First-principles data

Within DFT (r2SCAN), the (0001) face of Ba₂CaPt₇B₂ (space group R-3m) (half a plane of Pt termination above Ba) is found to have a surface energy σ of 0.84 J/m2.
Within DFT (r2SCAN), the (100) face of Pd₃Ga₇ (space group Im-3m) (half a plane of Ga termination above PdGa₄) is found to have a surface energy σ of 1.08 J/m2.